Calculated properties

Task: estimate the PBEsol+D3(BJ)-ATM result for U2SbN2 (space group I4/mmm).
Answer: density of states within about 0.2 eV of the Fermi energy 1.569 states/eV per atom, DOS spin polarization near EF 96.77 % and maximum local spin moment 1.141 μ_B

Q: What does r²SCAN give for Ca3PdGa3Ge2 (space group P-62m)?
A: The density of states within about 0.2 eV of the Fermi energy is 0.301 states/eV per atom.

Task: estimate the HSE result for the (10-10) surface of Ca3ZnAl3Sn2 (space group P-62m) (12.6 Å film).
Answer: density of states within about 0.2 eV of the Fermi energy 0.302 states/eV per atom

Q: What does rVV10 give for a freestanding sheet of NbMo2SSe5 (space group Cm) (2 monolayers)?
A: The density of states within about 0.2 eV of the Fermi energy is 0.434 states/eV per atom.

Q: What does r²SCAN give for the (11-20) surface of AlSnS2 (space group R-3m) (thickness t = 5.2 Å)?
A: The density of states within about 0.2 eV of the Fermi energy is 0.381 states/eV per atom.

Q: What does HSE give for the (010) surface of WRhPt (space group Imm2) (thickness t = 9.7 Å)?
A: The density of states within about 0.2 eV of the Fermi energy is 0.664 states/eV per atom.

Q: What does HSE give for the (311) surface of Cu3Au-type Ni3In (thickness t = 5.6 Å)?
A: The density of states within about 0.2 eV of the Fermi energy is 0.243 states/eV per atom and the DOS spin polarization near EF is -5.93 %.

Q: What does HSE give for a (001) film of ZrTiSi (about 7 Å thick (on the ordered crystal's own axes), with Hf for the outermost Zr)?
A: The density of states within about 0.2 eV of the Fermi energy is 0.611 states/eV per atom.

Task: estimate the rev-vdW-DF2 result for the (010) surface of Sc2HfPd3Ge3 (space group Amm2) (5.8 Å film).
Answer: density of states within about 0.2 eV of the Fermi energy 0.665 states/eV per atom

Q: What does GGA-PBEsol give for the (100) surface of NbCo5 (space group Cmmm) (thickness t = 5.3 Å)?
A: The density of states within about 0.2 eV of the Fermi energy is 1.524 states/eV per atom, the DOS spin polarization near EF is -64.81 % and the maximum local spin moment is 1.713 μ_B.

Q: What does HSE give for Ta5Co (space group Cmmm)?
A: The density of states within about 0.2 eV of the Fermi energy is 0.707 states/eV per atom.

Q: What does GGA-PBEsol give for BaSrZn2Sn2 (space group P-3m1)?
A: The density of states within about 0.2 eV of the Fermi energy is 0.253 states/eV per atom, the polycrystalline shear modulus in the Voigt-Reuss-Hill approximation is 29.46 GPa, the Young's modulus E in the Hill approximation is 71.29 GPa, the elastic stiffness constant C11 is 101.6 GPa, the elastic stiffness constant C12 is 22.46 GPa and the elastic stiffness constant C13 is 25.60 GPa.

Task: estimate the GGA-PBEsol result for the (11-20) surface of CoPdNi2 (space group R3m) (3.8 Å film).
Answer: density of states within about 0.2 eV of the Fermi energy 1.410 states/eV per atom, DOS spin polarization near EF -71.06 % and maximum local spin moment 1.987 μ_B

Q: What does r²SCAN give for the (100) surface of FePt2Ni6 (space group C2/m) (thickness t = 7.7 Å)?
A: The density of states within about 0.2 eV of the Fermi energy is 0.910 states/eV per atom, the DOS spin polarization near EF is -67.95 % and the maximum local spin moment is 3.193 μ_B.

Task: estimate the GGA-PBEsol result for the (11-20) surface of BaSrPtSi (space group R3m) (6.4 Å film).
Answer: density of states within about 0.2 eV of the Fermi energy 1.036 states/eV per atom

Task: estimate the r²SCAN result for the (100) surface of Y2InSn2 (space group P4/mbm) (7.7 Å film) (remark: doubtful).
Answer: density of states within about 0.2 eV of the Fermi energy 0.441 states/eV per atom